Computed values

* zinc-blende InP, Re_In center, lowest-energy configuration for each charge state: hybrid DFT (HSE06) isotropic principal value of the elastic dipole (positive if it expands the crystal) (charge +2, Fermi level at the valence band top) -2.9 eV
* bcc Fe [Im-3m], Y on Fe's site: DFT-PBEsol (remark: the same calculation in RPBE missed its lab check) isotropic principal value of the elastic dipole (positive if it expands the crystal) 17.7 eV
* bcc Nb, Ir_Nb center: DFT (r2SCAN) (remark: the same calculation in PBEsol missed its lab check) isotropic principal value of the elastic dipole (positive if it expands the crystal) -6.3 eV
* rock-salt TaC [Fm3̄m], Li_Ta center: DFT-PBEsol (remark: not checked against measurements) isotropic principal value of the elastic dipole (positive if it expands the crystal) -4.1 eV
* zinc-blende GaP [F4̄3m], Hfᵢ center, minimum-energy geometry along the jump path: hybrid DFT (HSE06) (remark: not checked against measurements) isotropic principal value of the elastic dipole (positive if it expands the crystal) (charge +4, Fermi level at the valence band top) 19.7 eV
* zinc-blende ZnSe, Fe_Zn center, lowest-energy configuration for each charge state: hybrid DFT (HSE06) (remark: not checked against measurements) isotropic principal value of the elastic dipole (positive if it expands the crystal) (charge 0) 0.7 eV
* zinc-blende CdTe [F-43m], Cu on Cd's site, in its lowest form at each charge: hybrid DFT (HSE06) (remark: not checked against measurements) isotropic principal value of the elastic dipole (positive if it expands the crystal) (charge -1, Fermi level at the valence band top) -5.6 eV
* CaF₂ [Fm3̄m], Agᵢ center, minimum-energy geometry along the jump path: DFT (r2SCAN) (remark: depends on the cell's size; not checked against measurements) isotropic principal value of the elastic dipole (positive if it expands the crystal) (charge +1, Fermi level at the valence band top) 9.4 eV
* zinc-blende Si₀.₅Ge₀.₅, Nb_Si center, atomically ordered alloy, global-minimum geometry for each charge state q: hybrid DFT (HSE06) (remark: not checked against measurements) isotropic principal value of the elastic dipole (positive if it expands the crystal) (charge -1, Fermi level at the valence band top) 6.2 eV